Calculations on an H atom (neighbours In at 1.91 Å (which has 4 O), In at 1.92 Å (5 O); nearest O at 2.32 and 2.56 Å) at interstitial H (charge -1; as H on metal; nearest metals In at 1.9 Å, In at 1.9 Å, Ga at 2.7 Å, Zn at 3.0 Å and Zn at 3.0 Å) in amorphous In-Ga-Zn oxide (In:Ga:Zn = 3:1:1) with LAK on r2SCAN geometries (remark: such values missed their lab check, which had only other elements; a learned potential made the glass; usually not the lowest form at this charge; includes a lasting rearrangement of the glass) yield a C_Q (e²qQ/h) of ²H of 0.036 MHz and a quadrupolar asymmetry parameter ηQ of 0.81. With r2SCAN+rVV10, we obtain for the etch step (*O)2Si(OH)2 + H2O(g) + NH3(g) → (*O)Si(OH)3 + *OH + NH3(g) (H2O breaking the Si-O back bond, with NH3 as the proton's relay; once the site has reacted with 1 H2O) on amorphous SiO2 with 4.1 OH per nm² (at the Si that starts bonded to O at 1.61, O at 1.63, O at 1.63 and O at 1.63 Å, whose 1.63 Å bond breaks, 1.45 nm² cell) (remark: one patch of a glass that a learned potential made; one site of one small amorphous model; the surface is metastable, as it has a lower form) a ZPE(TS) − ZPE(adsorbed reactant) of -0.02 eV, a ΔZPE (separated reactants → TS) of 0.17 eV, a ZPE correction to the coadsorption energy of both molecules before reaction of 0.19 eV and a ΔE_ZPE (separated reactants → separated products) of 0.07 eV. Calculations on cubic C (Fd-3m) (under equibiaxial tensile strain in the (100) plane, relaxed along the normal) with RPBE yield a mean in-plane Cauchy stress at a biaxial strain of 12% of 84.8 GPa, a mean in-plane Cauchy stress at a biaxial strain of 14% of 91.6 GPa, a mean in-plane Cauchy stress at a biaxial strain of 16% of 96.9 GPa, a mean in-plane Cauchy stress at a biaxial strain of 18% of 100.8 GPa, a mean in-plane Cauchy stress at a biaxial strain of 20% of 103.4 GPa and a mean in-plane Cauchy stress at a biaxial strain of 22% of 105.1 GPa. With r2SCAN+rVV10, we obtain for a Si dangling bond (backed by three Si, a centre of the Pb family) near the interface of Si(110)/SiO2 system (0.9 Å into the Si from interface 1, total charge 0, reaction: Si• + HF → Si-F + H) (remark: one path at one site in one model; the released atom ends up bonded, not free; not checked against measurements) an initial-state energy relative to the isolated neutral dangling bond and gas-phase HF of -0.22 eV, an ETS − E(DB⁰) − E(HF, gas) of 0.81 eV, an energy of the final state with respect to the neutral dangling bond plus free HF of -0.39 eV and a reaction energy for infinitely separated reactants and products of 0.18 eV. With r2SCAN + Landauer transport, we obtain for the fcc Al bicrystal boundary of Σ3 asymmetric tilt type, (331)∥(5 5 11), tilt axis [1-10] (remark: this method missed its lab check) a specific resistance (resistance × area) of 0.225 fΩ m², a mean electron reflectance with the (331) grain as the incident side of 22.8 %, a mean electron reflectance with the (5 5 11) grain as the incident side of 25.2 % and a Landauer conductance per unit cross-sectional area of 1.064 ×10¹⁵ S/m². With DD-RSH-CAM, we obtain for Pd(In) in ZB InP a nearest-neighbour Pd–P distance, charge state +1 of 2.33 Å, an off-center distance of the Pd dopant, charge state +1 of 0.18 Å, a nearest-neighbour Pd–P distance, charge state 0 of 2.36 Å, an off-center distance of the Pd dopant, charge state 0 of 0.08 Å, a nearest-neighbour Pd–P distance, charge state -1 of 2.37 Å and an off-center distance of the Pd dopant, charge state -1 of 0.10 Å. Calculations on an O atom (neighbours Ga at 2.02 Å (which has 5 O), In at 2.07 Å (4 O), In at 2.11 Å (5 O); 2.94 Å from the defect) at an O vacancy (charge +1; the missing O was bonded to 4 In; nearest metals In at 2.1 Å, In at 2.2 Å, In at 2.4 Å, In at 2.5 Å and Ga at 3.4 Å) in a-In-Ga-O (cation ratio In:Ga = 2:1) with DFT-r2SCAN (remark: not checked against measurements; a learned potential made the glass; it may ionize in a larger cell; this form is never the stable one in HSE06) yield an isotropic ¹⁷O hyperfine constant a_iso of -57.1 MHz, a ¹⁷O HFC tensor principal value of least magnitude of -45.8 MHz, a ¹⁷O hyperfine principal value (intermediate in magnitude) of -46.3 MHz and a largest-magnitude ¹⁷O A-tensor principal component of -79.2 MHz. Calculations on an O atom (in Cl2MoO2; bonded to Mo, and to Si of the surface) of reacted MoO2Cl2 (turned into Cl3MoO2 (with Cl from the slab, on Si)) on (2×1)-reconstructed Si(100) surface with each dimer atom capped by one Cl (coverage 0.85 × 10¹⁴ cm⁻²) with r2SCAN ΔSCF on r2SCAN+rVV10 geometries (remark: not checked against measurements; other products may be lower) yield an initial-state contribution to the O 1s core-level shift relative to O bonded to Mo in gas-phase MoO2Cl2 of 0.15 eV.